Relaxed structures from a DFT study of a Si vacancy near the interface of nitrided SiO2 on the polar faces of 4H-SiC

They can include metastable forms and reference structures, such as a clean host or a free molecule. Learned potentials proposed many of the starting structures, and made any amorphous part.

A periodic cell (C83H3N13O62Si121, net moment 4 μB), relaxed in r2SCAN:
282
Lattice="11.0972 0 0 -0.4268 11.089 0 -0.4669 -0.38 26.8402" pbc="T T T"
C 7.984 0.706 0.538
C 2.023 2.062 0.712
C 3.284 7.292 0.691
C 0.207 7.953 0.682
C 10.127 2.944 0.792
C 6.338 6.521 0.752
N 5.002 1.381 0.917
C 1.213 5.062 0.859
N 8.372 8.79 0.882
N 5.402 9.57 0.861
N 2.447 10.254 0.937
N 10.541 10.975 0.892
N 7.091 3.613 0.963
N 4.19 4.288 0.968
N 9.247 5.83 1
Si 7.101 10.011 1.249
Si 9.726 1.139 1.303
Si 6.678 1.907 1.343
Si 5.025 7.857 1.278
Si 1.992 8.555 1.328
Si 10.043 9.293 1.29
Si 1.573 0.328 1.356
Si 3.754 2.592 1.357
Si 0.76 3.336 1.421
Si 8.773 4.141 1.424
Si 5.838 4.782 1.43
Si 2.942 5.519 1.422
Si 8.046 7.081 1.4
Si 4.136 10.762 1.356
Si -0.161 6.255 1.46
C 1.575 0.382 3.244
C 9.68 1.138 3.208
C 6.707 1.861 3.233
C 4.991 7.777 3.195
C 1.99 8.501 3.225
C 10.123 9.243 3.205
C 7.126 10.033 3.179
C 4.14 10.738 3.244
C 3.71 2.595 3.253
C 0.742 3.338 3.287
C 8.826 4.094 3.29
C 5.852 4.834 3.296
C 2.88 5.568 3.289
C -0.122 6.292 3.309
C 7.976 7.062 3.274
Si 8.833 10.491 3.839
Si 6.275 0.145 3.871
Si 3.284 0.873 3.885
Si 0.297 1.608 3.878
Si 8.402 2.359 3.88
Si 5.425 3.095 3.89
Si 2.451 3.834 3.906
Si 10.541 4.567 3.913
Si 7.553 5.334 3.916
Si 4.58 6.067 3.902
Si 1.588 6.789 3.901
Si 9.686 7.541 3.898
Si 6.696 8.302 3.856
Si 3.708 9.01 3.859
Si 0.719 9.743 3.867
C 8.832 10.484 5.746
C 6.276 0.143 5.772
C 3.287 0.876 5.78
C 0.297 1.611 5.77
C 8.406 2.359 5.772
C 5.433 3.099 5.777
C 2.445 3.838 5.788
C 10.541 4.576 5.79
C 7.552 5.33 5.798
C 4.576 6.068 5.792
C 1.583 6.791 5.791
C 9.684 7.538 5.783
C 6.691 8.288 5.767
C 3.708 9.008 5.767
C 0.724 9.74 5.766
Si 1.578 0.373 6.392
Si 9.682 1.118 6.379
Si 6.704 1.865 6.41
Si 3.731 2.606 6.394
Si 0.727 3.344 6.39
Si 8.828 4.09 6.4
Si 5.848 4.829 6.418
Si 2.871 5.565 6.414
Si -0.133 6.307 6.405
Si 7.974 7.055 6.413
Si 4.99 7.79 6.416
Si 2.004 8.512 6.41
Si 10.112 9.257 6.396
Si 7.126 10.004 6.402
Si 4.143 10.735 6.402
C 1.581 0.368 8.291
C 9.68 1.117 8.252
C 6.702 1.869 8.304
C 3.743 2.609 8.264
C 0.723 3.349 8.262
C 8.822 4.096 8.275
C 5.843 4.828 8.31
C 2.873 5.564 8.298
C -0.137 6.313 8.285
C 7.976 7.051 8.309
C 4.988 7.785 8.313
C 2 8.509 8.302
C 10.114 9.256 8.283
C 7.126 10.001 8.302
C 4.144 10.735 8.294
Si 2.032 2.102 8.842
Si -0.137 -0.105 8.903
Si 7.985 0.638 8.932
Si 4.992 1.371 8.935
Si 10.091 2.844 8.856
Si 7.127 3.599 8.933
Si 4.14 4.326 8.949
Si 1.156 5.097 8.892
Si 9.262 5.812 8.929
Si 6.267 6.553 8.944
Si 0.289 8.03 8.942
Si 8.412 8.778 8.939
Si 2.438 10.231 8.934
Si 3.281 7.284 8.957
Si 5.417 9.505 8.95
C 2.107 2.297 10.64
C 10.779 -0.151 10.744
C 10.085 2.85 10.712
C 7.98 0.648 10.836
C 4.992 1.372 10.843
C 7.135 3.605 10.832
C 1.151 5.126 10.764
C 9.265 5.809 10.835
C 6.27 6.553 10.844
C 8.411 8.776 10.841
C 2.575 10.085 10.785
C 4.151 4.331 10.867
C 3.277 7.265 10.871
C 0.277 8.023 10.86
C 5.423 9.494 10.861
Si 0.719 3.352 11.166
Si 9.712 1.169 11.449
Si 8.861 4.074 11.437
Si 7.984 7.05 11.445
Si 6.697 1.883 11.451
Si 3.71 2.591 11.492
Si 5.865 4.83 11.484
Si 2.84 5.538 11.497
Si -0.131 6.289 11.492
Si 4.982 7.761 11.501
Si 1.969 8.491 11.51
Si 10.129 9.274 11.495
Si 7.129 10.01 11.465
Si 4.145 10.747 11.496
C 0.747 3.295 12.896
C 9.732 1.177 13.344
C 6.687 1.89 13.325
C 7.996 7.062 13.313
C 3.683 2.603 13.412
C 8.901 4.056 13.36
C 5.901 4.837 13.398
C 2.822 5.506 13.435
C -0.132 6.254 13.447
C 4.965 7.731 13.426
C 1.958 8.496 13.399
C 10.122 9.314 13.409
C 7.115 10.017 13.358
C 4.123 10.726 13.396
Si 8.413 2.364 13.934
Si 2.213 3.741 13.911
Si -0.377 4.387 13.903
Si 7.658 5.333 13.933
Si 6.264 0.169 13.973
C 1.564 0.439 14.005
Si 0.341 1.843 13.974
Si 5.431 3.135 14.009
Si 9.674 7.581 13.975
Si 6.697 8.27 13.984
Si 3.677 8.986 13.956
Si 8.816 10.558 13.956
Si 3.351 0.902 14.127
Si 4.55 5.969 14.063
Si 1.56 6.726 14.099
Si 0.707 9.724 14.158
C 0.719 3.359 15.217
H 6.71 8.262 15.465
O 8.427 2.199 15.577
O 7.939 5.443 15.552
O 3.48 8.92 15.582
O 8.601 10.741 15.598
N 6.356 0.419 15.718
O 3.726 0.995 15.732
O 4.553 5.687 15.705
N 9.504 7.756 15.691
N 5.43 3.127 15.771
N 1.628 6.756 15.884
N 0.735 9.363 15.892
Si 7.977 0.759 16.212
Si 5.149 1.496 16.349
H 0.699 3.352 16.306
Si 2.143 8.387 16.334
Si 8.981 6.298 16.447
Si 5.022 4.509 16.745
O 10.346 5.415 16.719
Si -0.631 8.733 16.752
Si 0.605 6.216 17.201
O 6.119 5.184 17.739
O 7.97 0.876 17.792
O 3.917 3.93 17.828
O 8.233 6.758 17.773
O 0.017 7.635 17.77
O 2.62 8.342 17.855
O 9.74 9.651 17.871
O 5.018 1.567 17.968
Si 6.88 6.355 18.545
O 1.16 5.616 18.627
O 5.972 7.69 18.695
O 0.308 0.622 18.813
Si 4.028 2.602 18.768
O 2.565 1.943 18.944
Si 10.02 10.462 19.236
Si 7.643 0.399 19.294
O 6.054 10.348 19.334
Si 2.49 8.818 19.38
O 2.086 10.381 19.357
Si 1.752 0.709 19.552
O 9.029 -0.21 19.824
Si 5.558 8.846 19.753
O 7.433 5.818 19.957
Si 0.688 6.353 20.038
O 3.97 8.776 20.02
O 7.41 1.748 20.149
O 10.145 6.213 20.131
O 1.451 7.807 20.119
O 4.612 2.856 20.243
O -0.365 9.796 20.571
Si 8.806 5.527 20.768
O 8.928 3.899 20.881
O 6.259 8.447 21.146
O 1.446 0.847 21.152
Si 7.919 2.716 21.357
O 1.192 5.622 21.401
Si 5.125 2.632 21.756
Si 0.225 10.672 21.827
O 6.55 3.39 21.926
O 5.427 1.081 22.145
O 8.575 6.152 22.23
O 7.607 10.428 22.171
O 8.656 1.84 22.507
Si 6.615 9.209 22.51
O 10.541 0.061 22.766
O 3.985 3.127 22.772
O 1.271 9.904 22.799
Si 8.985 0.333 23.006
Si 1.291 5.777 23.002
O 5.305 9.813 23.233
O 2.344 6.923 23.439
Si 5.279 0.241 23.523
Si 7.727 6.617 23.502
O 7.333 8.17 23.473
O 1.828 4.375 23.574
O 6.394 5.71 23.663
O -0.103 6.132 23.729
O 3.721 0.229 23.872
Si 3.185 3.666 24.056
Si 2.039 10.36 24.159
O 8.64 0.016 24.574
O 4.587 7.323 24.686
O 6.149 0.866 24.761
O 4.2 4.686 24.795
Si 5.296 5.869 24.828
O 8.632 6.535 24.818
Si 2.989 7.525 24.785
O 2.573 9.06 24.932
O 1.503 0.132 25.121
O 2.652 2.531 25.079
Si 10.125 6.054 25.093
O -0.055 2.161 25.202
O 8.267 2.372 25.342
Si 7.605 0.867 25.506
O 9.983 4.47 25.455
Si 1.421 1.653 25.679
Si 9.733 2.913 25.814
O 2.526 6.702 26.114
O -0.286 7.15 26.112
O 6.135 5.877 26.203
H 0.792 4.687 26.609

A periodic cell (C83H3N13O62Si121, charge +2), relaxed in r2SCAN:
282
Lattice="11.0972 0 0 -0.4268 11.089 0 -0.4669 -0.38 26.8402" pbc="T T T"
C 7.985 0.702 0.538
C 2.026 2.059 0.71
C 6.344 6.515 0.75
C 3.287 7.288 0.685
C 0.209 7.949 0.677
C 10.129 2.94 0.79
N 5.006 1.378 0.919
C 1.217 5.059 0.859
N 8.374 8.786 0.882
N 5.407 9.566 0.86
N 2.451 10.25 0.936
N 10.543 10.971 0.892
N 7.095 3.608 0.971
N 4.194 4.286 0.97
N 9.251 5.824 1.007
Si 7.104 10.008 1.238
Si 1.577 0.325 1.343
Si 9.727 1.136 1.291
Si 6.681 1.902 1.338
Si 3.757 2.59 1.345
Si 5.029 7.852 1.264
Si 1.995 8.55 1.315
Si 10.045 9.289 1.278
Si 4.141 10.758 1.343
Si 0.764 3.333 1.411
Si 8.777 4.136 1.419
Si 5.843 4.777 1.426
Si 2.946 5.516 1.415
Si 8.049 7.076 1.394
Si -0.157 6.25 1.454
C 1.578 0.378 3.241
C 9.681 1.133 3.204
C 6.709 1.857 3.239
C 4.995 7.773 3.192
C 1.994 8.496 3.22
C 10.123 9.238 3.201
C 7.129 10.028 3.179
C 4.144 10.732 3.239
C 3.714 2.594 3.251
C 0.746 3.337 3.285
C 8.831 4.088 3.296
C 5.856 4.828 3.301
C 2.884 5.564 3.291
C -0.119 6.288 3.313
C 7.98 7.057 3.277
Si 6.699 8.298 3.846
Si 3.712 9.005 3.843
Si 0.721 9.735 3.845
Si 8.837 10.486 3.827
Si 6.278 0.14 3.862
Si 3.292 0.871 3.864
Si 0.297 1.607 3.857
Si 8.406 2.353 3.874
Si 5.427 3.09 3.887
Si 2.455 3.83 3.896
Si 10.547 4.561 3.907
Si 7.557 5.329 3.911
Si 4.584 6.064 3.893
Si 1.592 6.786 3.892
Si 9.69 7.538 3.891
C 8.835 10.48 5.748
C 6.278 0.138 5.777
C 3.296 0.876 5.766
C 0.296 1.611 5.755
C 8.412 2.352 5.78
C 5.433 3.094 5.791
C 2.448 3.835 5.794
C 10.549 4.569 5.799
C 7.557 5.325 5.804
C 4.58 6.065 5.792
C 1.588 6.79 5.795
C 9.688 7.535 5.791
C 6.695 8.284 5.768
C 3.712 9.005 5.765
C 0.725 9.732 5.751
Si 1.582 0.372 6.324
Si 9.69 1.111 6.364
Si 6.709 1.859 6.403
Si 3.727 2.6 6.388
Si 0.735 3.335 6.379
Si 8.832 4.085 6.392
Si 5.851 4.826 6.412
Si 2.878 5.566 6.403
Si -0.127 6.303 6.396
Si 7.977 7.052 6.407
Si 4.995 7.786 6.403
Si 2.008 8.515 6.39
Si 10.117 9.257 6.381
Si 7.127 9.998 6.393
Si 4.143 10.731 6.382
C 1.585 0.369 8.2
C 9.696 1.107 8.267
C 6.713 1.861 8.309
C 3.728 2.601 8.297
C 0.736 3.333 8.285
C 8.828 4.09 8.277
C 5.844 4.822 8.316
C 2.876 5.567 8.298
C -0.13 6.304 8.287
C 7.982 7.05 8.316
C 4.991 7.783 8.31
C 2.003 8.518 8.315
C 10.122 9.261 8.301
C 7.125 9.998 8.305
C 4.138 10.734 8.305
Si -0.097 -0.1 8.847
Si 2.023 2.066 8.812
Si 7.997 0.627 8.927
Si 5.007 1.37 8.928
Si 10.09 2.843 8.851
Si 7.131 3.596 8.928
Si 4.138 4.328 8.943
Si 1.166 5.089 8.882
Si 9.266 5.807 8.922
Si 6.27 6.551 8.939
Si 3.289 7.289 8.946
Si 0.292 8.016 8.931
Si 8.412 8.78 8.932
Si 5.414 9.5 8.94
Si 2.419 10.253 8.866
C 10.085 2.841 10.712
C 0.139 -0.036 10.831
C 8.053 0.63 10.84
C 5.021 1.371 10.836
C 1.985 1.823 10.75
C 7.14 3.6 10.831
C 1.171 5.049 10.757
C 9.272 5.802 10.834
C 6.268 6.554 10.846
C 8.444 8.819 10.842
C 4.11 4.297 10.866
C 3.258 7.314 10.867
C 0.28 7.993 10.852
C 5.371 9.512 10.857
C 2.254 10.4 10.869
C 1.6 0.38 10.962
Si 0.726 3.257 11.142
Si 9.8 1.154 11.431
Si 6.738 1.875 11.443
Si 8.862 4.069 11.433
Si 8.001 7.061 11.436
Si 3.69 2.53 11.466
Si 5.855 4.813 11.48
Si 2.834 5.548 11.487
Si -0.118 6.248 11.478
Si 4.977 7.766 11.498
Si 1.939 8.546 11.476
Si 10.19 9.301 11.462
Si 7.116 10.015 11.46
Si 4.087 10.777 11.463
C 0.783 3.264 12.88
C 9.791 1.149 13.346
C 6.704 1.877 13.314
C 8.01 7.066 13.303
C 7.102 10.014 13.35
C 3.66 2.574 13.389
C 8.918 4.043 13.357
C 5.904 4.822 13.395
C 2.834 5.512 13.427
C -0.112 6.244 13.436
C 4.972 7.726 13.424
C 1.974 8.508 13.371
C 10.148 9.343 13.393
C 4.077 10.722 13.369
Si 8.43 2.355 13.94
Si 2.235 3.753 13.9
Si -0.362 4.378 13.89
Si 7.669 5.329 13.928
Si 6.246 0.171 13.967
Si 0.365 1.883 14.008
Si 5.439 3.117 14.011
Si 9.687 7.572 13.971
Si 6.704 8.264 13.986
Si 3.692 8.975 13.953
Si 8.801 10.55 13.967
Si 3.3 0.888 14.12
Si 4.563 5.963 14.068
Si 1.57 6.713 14.11
Si 0.72 9.633 14.179
C 0.752 3.37 15.223
O 7.958 5.448 15.537
H 6.721 8.257 15.465
O 8.419 2.174 15.571
O 3.485 8.927 15.571
O 8.561 10.73 15.593
N 6.306 0.416 15.702
O 3.645 0.972 15.716
O 4.545 5.677 15.7
N 9.519 7.773 15.676
N 5.385 3.106 15.76
N 1.634 6.774 15.878
N 0.754 9.386 15.881
Si 7.933 0.746 16.222
Si 5.088 1.479 16.348
H 0.722 3.359 16.309
Si 8.983 6.314 16.447
Si 2.171 8.387 16.356
O 10.356 5.437 16.7
Si 5.015 4.504 16.755
Si -0.638 8.754 16.757
Si 0.609 6.23 17.213
O 6.134 5.184 17.711
O 8.217 6.791 17.75
O 7.917 0.866 17.791
O 3.914 3.928 17.831
O 0.034 7.662 17.751
O 2.638 8.347 17.866
O 9.746 9.684 17.852
O 4.961 1.546 17.954
Si 6.876 6.36 18.544
O 1.165 5.629 18.622
O 5.951 7.68 18.698
O 0.295 0.637 18.819
Si 4.006 2.601 18.785
O 2.538 1.958 18.946
Si 10.014 10.476 19.246
Si 7.619 0.392 19.309
O 6.032 10.341 19.335
O 2.074 10.388 19.331
Si 2.485 8.827 19.399
Si 1.74 0.715 19.562
O 9.009 -0.225 19.806
Si 5.548 8.837 19.768
O 7.449 5.807 19.934
O 3.959 8.778 20.039
O 7.405 1.748 20.148
O 10.151 6.203 20.118
Si 0.69 6.348 20.055
O 1.438 7.811 20.11
O 4.615 2.846 20.242
O -0.37 9.8 20.567
Si 8.811 5.519 20.768
O 8.93 3.894 20.881
O 6.264 8.438 21.149
O 1.45 0.838 21.161
Si 7.917 2.716 21.362
O 1.204 5.618 21.404
Si 5.126 2.631 21.763
Si 0.222 10.666 21.838
O 6.548 3.395 21.921
O 5.431 1.081 22.147
O 8.573 6.159 22.22
O 7.607 10.425 22.164
O 8.649 1.837 22.509
Si 6.617 9.206 22.515
O 10.538 0.061 22.766
O 3.98 3.127 22.768
O 1.266 9.89 22.802
Si 8.98 0.329 23.006
Si 1.3 5.772 23.01
O 5.305 9.809 23.23
O 2.358 6.916 23.438
Si 5.276 0.236 23.522
Si 7.728 6.616 23.5
O 7.337 8.17 23.478
O 1.827 4.37 23.585
O 6.397 5.708 23.661
O -0.098 6.133 23.725
O 3.716 0.222 23.865
Si 3.188 3.662 24.059
Si 2.039 10.349 24.16
O 8.634 0.011 24.573
O 4.596 7.318 24.71
O 6.141 0.862 24.765
O 4.206 4.679 24.799
Si 5.303 5.86 24.829
O 8.634 6.527 24.815
Si 2.997 7.52 24.786
O 2.576 9.053 24.938
O 1.505 0.123 25.126
O 2.659 2.525 25.083
Si 10.128 6.05 25.085
O -0.054 2.154 25.201
O 8.265 2.37 25.344
Si 7.601 0.866 25.498
O 9.99 4.468 25.459
Si 1.423 1.647 25.67
Si 9.734 2.911 25.806
O 2.522 6.693 26.113
O -0.284 7.143 26.113
O 6.146 5.858 26.206
H 0.795 4.688 26.608

A periodic cell (C83H3N13O62Si121, charge +1, net moment 1 μB), relaxed in r2SCAN:
282
Lattice="11.0972 0 0 -0.4268 11.089 0 -0.4669 -0.38 26.8402" pbc="T T T"
C 7.987 0.7 0.539
C 2.028 2.058 0.709
C 3.288 7.285 0.687
C 0.209 7.947 0.678
C 10.13 2.939 0.792
C 6.344 6.512 0.751
N 5.007 1.376 0.92
C 1.218 5.058 0.86
N 8.375 8.784 0.883
N 5.408 9.564 0.861
N 2.452 10.248 0.937
N 10.544 10.969 0.893
N 7.096 3.606 0.972
N 4.195 4.284 0.971
N 9.251 5.822 1.007
Si 7.105 10.006 1.243
Si 1.578 0.323 1.347
Si 9.728 1.134 1.296
Si 6.683 1.9 1.343
Si 5.03 7.85 1.269
Si 1.996 8.548 1.319
Si 10.046 9.286 1.283
Si 4.141 10.756 1.349
Si 3.759 2.588 1.351
Si 0.765 3.332 1.415
Si 8.778 4.134 1.424
Si 5.844 4.775 1.431
Si 2.947 5.514 1.419
Si 8.05 7.074 1.398
Si -0.156 6.248 1.458
C 1.579 0.376 3.242
C 9.682 1.132 3.206
C 6.71 1.855 3.241
C 4.996 7.77 3.193
C 1.995 8.493 3.221
C 10.125 9.236 3.203
C 7.13 10.026 3.181
C 4.146 10.73 3.241
C 3.715 2.592 3.253
C 0.747 3.335 3.286
C 8.832 4.087 3.298
C 5.857 4.826 3.303
C 2.885 5.562 3.292
C -0.117 6.286 3.314
C 7.981 7.055 3.278
Si 3.713 9.003 3.85
Si 8.838 10.485 3.833
Si 6.279 0.138 3.868
Si 3.293 0.869 3.871
Si 0.298 1.606 3.863
Si 8.407 2.351 3.88
Si 5.427 3.088 3.893
Si 2.456 3.828 3.903
Si 10.548 4.56 3.913
Si 7.557 5.327 3.917
Si 4.585 6.061 3.899
Si 1.593 6.784 3.898
Si 9.691 7.536 3.897
Si 6.701 8.296 3.852
Si 0.723 9.733 3.852
C 8.837 10.479 5.749
C 6.279 0.136 5.779
C 3.297 0.873 5.768
C 0.298 1.609 5.757
C 8.412 2.35 5.781
C 5.433 3.091 5.793
C 2.449 3.833 5.795
C 10.55 4.568 5.8
C 7.557 5.324 5.805
C 4.581 6.062 5.794
C 1.59 6.788 5.797
C 9.69 7.534 5.792
C 6.697 8.282 5.768
C 3.714 9.003 5.766
C 0.728 9.73 5.753
Si 1.584 0.37 6.335
Si 9.691 1.11 6.373
Si 6.709 1.857 6.411
Si 3.727 2.597 6.398
Si 0.736 3.333 6.388
Si 8.833 4.084 6.399
Si 5.851 4.823 6.42
Si 2.879 5.562 6.412
Si -0.124 6.302 6.404
Si 7.979 7.051 6.414
Si 4.997 7.783 6.41
Si 2.011 8.513 6.4
Si 10.12 9.257 6.39
Si 7.13 9.996 6.399
Si 4.144 10.728 6.391
C 1.587 0.367 8.205
C 9.696 1.107 8.268
C 6.711 1.859 8.31
C 3.727 2.597 8.299
C 0.736 3.332 8.285
C 8.827 4.09 8.277
C 5.843 4.819 8.318
C 2.878 5.562 8.301
C -0.127 6.304 8.289
C 7.984 7.051 8.316
C 4.995 7.779 8.309
C 2.008 8.515 8.316
C 10.126 9.262 8.301
C 7.128 9.996 8.303
C 4.14 10.73 8.307
Si 2.02 2.065 8.827
Si -0.096 -0.098 8.86
Si 7.996 0.626 8.934
Si 5.004 1.366 8.938
Si 10.09 2.844 8.86
Si 7.131 3.593 8.935
Si 1.167 5.086 8.895
Si 9.269 5.807 8.929
Si 6.274 6.547 8.946
Si 0.296 8.017 8.942
Si 8.419 8.781 8.941
Si 5.419 9.495 8.946
Si 2.421 10.25 8.881
Si 4.138 4.321 8.956
Si 3.292 7.283 8.954
C 10.078 2.849 10.712
C 0.136 -0.027 10.832
C 8.048 0.63 10.835
C 5.014 1.364 10.838
C 1.977 1.825 10.755
C 7.138 3.597 10.831
C 1.169 5.047 10.763
C 9.274 5.807 10.831
C 6.276 6.546 10.846
C 0.287 8 10.85
C 8.457 8.823 10.843
C 4.107 4.283 10.874
C 3.267 7.304 10.864
C 5.382 9.502 10.852
C 2.255 10.397 10.873
C 1.597 0.381 10.963
Si 0.715 3.258 11.174
Si 9.787 1.17 11.448
Si 6.729 1.872 11.448
Si 8.858 4.077 11.442
Si 8.01 7.067 11.442
Si 3.674 2.511 11.492
Si 5.853 4.804 11.489
Si 2.835 5.537 11.501
Si -0.116 6.26 11.485
Si 4.987 7.755 11.5
Si 1.95 8.532 11.494
Si 10.207 9.316 11.484
Si 7.126 10.014 11.467
Si 4.1 10.765 11.475
C 0.744 3.281 12.907
C 9.734 1.193 13.339
C 6.678 1.877 13.312
C 8.032 7.084 13.303
C 3.601 2.502 13.408
C 8.902 4.066 13.357
C 5.893 4.804 13.399
C 2.834 5.49 13.43
C -0.114 6.279 13.423
C 4.998 7.703 13.417
C 2.002 8.471 13.37
C 10.215 9.403 13.402
C 7.128 10.015 13.351
C 4.122 10.686 13.36
Si 8.397 2.375 13.929
Si 2.202 3.734 13.914
Si -0.375 4.427 13.89
Si 7.666 5.346 13.929
Si 3.718 8.945 13.935
Si 6.252 0.157 13.956
Si 5.39 3.085 14.003
Si 9.725 7.63 13.96
Si 6.722 8.268 13.98
Si 8.832 10.581 13.961
Si 3.221 0.729 14.117
Si 0.304 1.924 14.098
Si 4.56 5.948 14.063
Si 1.578 6.721 14.094
Si 0.877 9.787 14.16
C 0.699 3.489 15.235
O 7.951 5.49 15.537
H 6.728 8.262 15.46
O 8.383 2.201 15.566
O 3.519 8.898 15.559
O 8.566 10.76 15.589
N 6.301 0.407 15.696
O 3.626 0.906 15.71
O 4.546 5.669 15.7
N 9.54 7.816 15.668
N 5.345 3.083 15.756
N 1.632 6.781 15.87
N 0.806 9.421 15.878
Si 7.923 0.762 16.206
Si 5.053 1.445 16.325
H 0.671 3.509 16.322
Si 2.185 8.396 16.338
Si 8.973 6.372 16.438
Si 5.008 4.489 16.744
O 10.325 5.482 16.732
Si -0.585 8.795 16.726
Si 0.604 6.255 17.197
O 6.134 5.173 17.7
O 8.181 6.85 17.731
O 0.055 7.696 17.744
O 7.912 0.876 17.781
O 3.918 3.928 17.843
O 9.787 9.717 17.829
O 4.935 1.524 17.939
O 2.665 8.343 17.854
Si 6.859 6.365 18.521
O 1.159 5.644 18.611
O 5.906 7.664 18.708
Si 4.003 2.589 18.773
O 0.263 0.681 18.863
O 2.527 1.97 18.96
Si 10.01 10.482 19.236
Si 7.612 0.381 19.286
O 6.016 10.339 19.319
O 2.038 10.392 19.297
Si 2.475 8.836 19.373
Si 1.728 0.725 19.563
O 8.988 -0.265 19.789
Si 5.524 8.841 19.76
O 7.449 5.813 19.91
Si 0.687 6.362 20.035
O 3.937 8.81 20.047
O 7.409 1.73 20.147
O 10.146 6.212 20.112
O 1.434 7.823 20.103
O 4.623 2.819 20.234
O -0.378 9.806 20.566
Si 8.806 5.518 20.745
O 8.925 3.891 20.858
O 6.246 8.449 21.143
O 1.472 0.825 21.173
Si 7.92 2.709 21.346
O 1.197 5.632 21.393
Si 5.13 2.618 21.753
Si 0.223 10.661 21.834
O 6.551 3.385 21.912
O 5.436 1.072 22.153
O 8.566 6.139 22.208
O 7.608 10.426 22.165
O 8.656 1.84 22.502
Si 6.617 9.206 22.507
O 10.54 0.063 22.766
O 3.987 3.12 22.762
O 1.257 9.879 22.809
Si 8.983 0.332 23.001
Si 1.299 5.774 22.996
O 5.314 9.805 23.246
O 2.356 6.914 23.438
Si 5.278 0.231 23.528
Si 7.728 6.607 23.486
O 7.342 8.162 23.458
O 1.831 4.368 23.562
O 6.394 5.703 23.66
O -0.096 6.128 23.724
O 3.717 0.213 23.866
Si 3.188 3.66 24.046
Si 2.036 10.344 24.16
O 8.635 0.015 24.57
O 4.593 7.315 24.707
O 6.139 0.862 24.772
O 4.202 4.677 24.791
Si 5.301 5.857 24.828
O 8.635 6.522 24.803
Si 2.995 7.516 24.786
O 2.574 9.049 24.941
O 1.506 0.123 25.126
O 2.654 2.527 25.073
Si 10.128 6.048 25.083
O -0.054 2.152 25.203
O 8.265 2.371 25.346
Si 7.602 0.866 25.5
O 9.99 4.467 25.459
Si 1.424 1.647 25.671
Si 9.735 2.909 25.81
O 2.523 6.69 26.115
O -0.289 7.143 26.111
O 6.142 5.854 26.206
H 0.796 4.687 26.61
